{"compound": "Ca₃Pd₂Pt₇", "space_group": "R3̄m", "method": "DFT (r2SCAN)", "shear modulus [GPa]": 63.9, "Young's modulus [GPa]": 169, "Poisson ratio": 0.32, "density [g/cm³]": 12.8, "hydrostatic bulk modulus [GPa]": 156, "universal anisotropy index": 0.36}
{"compound": "TiRhIrCu", "space_group": "Pmmm", "method": "DFT (r2SCAN)", "shear modulus [GPa]": 103, "Young's modulus [GPa]": 270, "Poisson ratio": 0.31, "density [g/cm³]": 12.4, "hydrostatic bulk modulus [GPa]": 240, "universal anisotropy index": 0.79}
{"compound": "MgMn₂AlGe₂", "space_group": "P4mm", "method": "DFT (r2SCAN)", "shear modulus [GPa]": 41.7, "Young's modulus [GPa]": 105, "Poisson ratio": 0.26, "density [g/cm³]": 5.09, "hydrostatic bulk modulus [GPa]": 71.8, "universal anisotropy index": 0.15}
{"compound": "Y₃Au₂Si₃", "space_group": "Cmcm", "method": "DFT (r2SCAN)", "shear modulus [GPa]": 59.2, "Young's modulus [GPa]": 149, "Poisson ratio": 0.26, "density [g/cm³]": 7.66, "hydrostatic bulk modulus [GPa]": 103, "universal anisotropy index": 0.14}
{"compound": "Nb₄Au", "space_group": "Fmmm", "method": "DFT (r2SCAN)", "shear modulus [GPa]": 43.0, "Young's modulus [GPa]": 119, "Poisson ratio": 0.39, "density [g/cm³]": 10.6, "hydrostatic bulk modulus [GPa]": 177, "universal anisotropy index": 0.35}
{"compound": "PrCrTeO₆", "space_group": "P3̄1c", "method": "r2SCAN+U", "shear modulus [GPa]": 67.4, "Young's modulus [GPa]": 176, "Poisson ratio": 0.31, "density [g/cm³]": 5.81, "hydrostatic bulk modulus [GPa]": 148, "universal anisotropy index": 0.79}
{"compound": "La₆Ag₅", "space_group": "Immm", "method": "DFT (r2SCAN)", "shear modulus [GPa]": 11.1, "Young's modulus [GPa]": 30.3, "Poisson ratio": 0.37, "density [g/cm³]": 7.05, "hydrostatic bulk modulus [GPa]": 36.6, "universal anisotropy index": 0.45}
{"compound": "Ca₃Pt₂", "space_group": "R3̄", "method": "DFT (r2SCAN)", "shear modulus [GPa]": 23.6, "Young's modulus [GPa]": 61.5, "Poisson ratio": 0.30, "density [g/cm³]": 6.78, "hydrostatic bulk modulus [GPa]": 51.5, "universal anisotropy index": 0.12}
{"compound": "Co3NiSi8", "space_group": "Pm-3m", "method": "DFT (r2SCAN)", "shear modulus [GPa]": 86.0, "Young's modulus [GPa]": 225, "Poisson ratio": 0.31, "density [g/cm³]": 5.06, "hydrostatic bulk modulus [GPa]": 195, "universal anisotropy index": 0.64}
{"compound": "AgNb₃VS₈", "space_group": "R3m", "method": "r2SCAN+rVV10", "shear modulus [GPa]": 33.8, "Young's modulus [GPa]": 84.8, "Poisson ratio": 0.25, "density [g/cm³]": 4.77, "hydrostatic bulk modulus [GPa]": 49.2, "universal anisotropy index": 3.3}
{"compound": "Rh17S15", "space_group": "Pm-3m", "method": "DFT (r2SCAN)", "shear modulus [GPa]": 77.5, "Young's modulus [GPa]": 202, "Poisson ratio": 0.31, "density [g/cm³]": 7.53, "hydrostatic bulk modulus [GPa]": 174, "universal anisotropy index": 0.06}
{"compound": "InSbF₄", "space_group": "P2₁/c", "method": "r2SCAN+rVV10", "shear modulus [GPa]": 5.2, "Young's modulus [GPa]": 14.2, "Poisson ratio": 0.37, "density [g/cm³]": 4.95, "hydrostatic bulk modulus [GPa]": 15.7, "universal anisotropy index": 5.3}
{"compound": "Ca2Rh3PdAs4", "space_group": "P-4m2", "method": "DFT (r2SCAN)", "shear modulus [GPa]": 20.9, "Young's modulus [GPa]": 59.3, "Poisson ratio": 0.42, "density [g/cm³]": 7.23, "hydrostatic bulk modulus [GPa]": 119, "universal anisotropy index": 3.0}
{"compound": "La₃RhIr₂Sn₃", "space_group": "P6̄2m", "method": "DFT (r2SCAN)", "shear modulus [GPa]": 39.0, "Young's modulus [GPa]": 104, "Poisson ratio": 0.34, "density [g/cm³]": 10.1, "hydrostatic bulk modulus [GPa]": 108, "universal anisotropy index": 0.16}
{"compound": "ZrCuGa₂", "space_group": "Cmcm", "method": "DFT (r2SCAN)", "shear modulus [GPa]": 50.2, "Young's modulus [GPa]": 133, "Poisson ratio": 0.32, "density [g/cm³]": 7.66, "hydrostatic bulk modulus [GPa]": 124, "universal anisotropy index": 4.2}
{"compound": "Ca2RuSn3", "space_group": "P63/mmc", "method": "DFT (r2SCAN)", "shear modulus [GPa]": 43.3, "Young's modulus [GPa]": 109, "Poisson ratio": 0.25, "density [g/cm³]": 6.38, "hydrostatic bulk modulus [GPa]": 73.5, "universal anisotropy index": 0.49}
{"compound": "β-YF3-type gadolinium fluoride", "method": "DFT (r2SCAN)", "shear modulus [GPa]": 54.7, "Young's modulus [GPa]": 143, "Poisson ratio": 0.31, "density [g/cm³]": 7.08, "hydrostatic bulk modulus [GPa]": 123, "universal anisotropy index": 0.42, "observed": "density 7.05 g/cm³"}
{"compound": "Bi2OSe2", "space_group": "Cmc21", "method": "r2SCAN+rVV10", "shear modulus [GPa]": 20.9, "Young's modulus [GPa]": 54.5, "Poisson ratio": 0.30, "density [g/cm³]": 8.03, "hydrostatic bulk modulus [GPa]": 45.4, "universal anisotropy index": 1.4}
{"compound": "Ti2W2Rh", "space_group": "I4/mmm", "method": "DFT (r2SCAN)", "shear modulus [GPa]": 105, "Young's modulus [GPa]": 274, "Poisson ratio": 0.30, "density [g/cm³]": 12.2, "hydrostatic bulk modulus [GPa]": 226, "universal anisotropy index": 0.05}
{"compound": "perovskite-type YRh₃B", "space_group": "Pm3̄m", "method": "DFT (r2SCAN)", "shear modulus [GPa]": 93.4, "Young's modulus [GPa]": 241, "Poisson ratio": 0.29, "density [g/cm³]": 9.32, "hydrostatic bulk modulus [GPa]": 194, "universal anisotropy index": 0.31}
{"compound": "Na3AlH6", "space_group": "P21/c", "method": "DFT (r2SCAN)", "shear modulus [GPa]": 22.1, "Young's modulus [GPa]": 54.2, "Poisson ratio": 0.23, "density [g/cm³]": 1.52, "hydrostatic bulk modulus [GPa]": 33.1, "universal anisotropy index": 0.30, "observed": "density 1.45 g/cm³"}
{"compound": "Y₃PdCu₂Al₃", "space_group": "P6̄2m", "method": "DFT (r2SCAN)", "shear modulus [GPa]": 29.1, "Young's modulus [GPa]": 78.9, "Poisson ratio": 0.35, "density [g/cm³]": 5.52, "hydrostatic bulk modulus [GPa]": 90.1, "universal anisotropy index": 4.7}
{"compound": "YMnAl", "space_group": "Imma", "method": "DFT (r2SCAN)", "shear modulus [GPa]": 51.8, "Young's modulus [GPa]": 125, "Poisson ratio": 0.20, "density [g/cm³]": 4.69, "hydrostatic bulk modulus [GPa]": 69.8, "universal anisotropy index": 0.02}
{"compound": "NiU₂O₆", "space_group": "P321", "method": "r2SCAN+U", "shear modulus [GPa]": 59.7, "Young's modulus [GPa]": 158, "Poisson ratio": 0.32, "density [g/cm³]": 8.78, "hydrostatic bulk modulus [GPa]": 150, "universal anisotropy index": 0.58}
{"compound": "Ba₂ErCu₃O₆", "space_group": "P4/mmm", "method": "DFT (r2SCAN)", "shear modulus [GPa]": 48.3, "Young's modulus [GPa]": 126, "Poisson ratio": 0.30, "density [g/cm³]": 6.93, "hydrostatic bulk modulus [GPa]": 96.7, "universal anisotropy index": 1.7}
{"compound": "Y₂PtIn₈", "space_group": "P4/mmm", "method": "DFT (r2SCAN)", "shear modulus [GPa]": 30.2, "Young's modulus [GPa]": 79.1, "Poisson ratio": 0.31, "density [g/cm³]": 8.19, "hydrostatic bulk modulus [GPa]": 70.0, "universal anisotropy index": 0.09}
{"compound": "Ba₄MnGa₂S₆F₄", "space_group": "Cmce", "method": "DFT (r2SCAN)", "shear modulus [GPa]": 27.0, "Young's modulus [GPa]": 69.3, "Poisson ratio": 0.28, "density [g/cm³]": 4.53, "hydrostatic bulk modulus [GPa]": 52.6, "universal anisotropy index": 0.17}
{"compound": "GaIrS3", "space_group": "P21/m", "method": "r2SCAN+rVV10", "shear modulus [GPa]": 24.9, "Young's modulus [GPa]": 63.2, "Poisson ratio": 0.27, "density [g/cm³]": 5.94, "hydrostatic bulk modulus [GPa]": 34.2, "universal anisotropy index": 4.1}
{"compound": "MgGa2Te2Se2", "space_group": "C2", "method": "r2SCAN+rVV10", "shear modulus [GPa]": 19.2, "Young's modulus [GPa]": 49.0, "Poisson ratio": 0.28, "density [g/cm³]": 4.80, "hydrostatic bulk modulus [GPa]": 36.2, "universal anisotropy index": 1.3}
{"compound": "Ag₃ZnCr₈Se₁₆", "space_group": "R3m", "method": "DFT (r2SCAN)", "shear modulus [GPa]": 19.8, "Young's modulus [GPa]": 54.5, "Poisson ratio": 0.38, "density [g/cm³]": 5.70, "hydrostatic bulk modulus [GPa]": 73.3, "universal anisotropy index": 0.15}
{"compound": "Mg₂Ag₃Sn₂", "space_group": "Immm", "method": "DFT (r2SCAN)", "shear modulus [GPa]": 19.1, "Young's modulus [GPa]": 52.1, "Poisson ratio": 0.37, "density [g/cm³]": 6.81, "hydrostatic bulk modulus [GPa]": 64.5, "universal anisotropy index": 0.97}
{"compound": "BaSnBi₂", "space_group": "Cmcm", "method": "r2SCAN+rVV10", "shear modulus [GPa]": 8.9, "Young's modulus [GPa]": 24.9, "Poisson ratio": 0.39, "density [g/cm³]": 8.11, "hydrostatic bulk modulus [GPa]": 38.4, "universal anisotropy index": 2.7}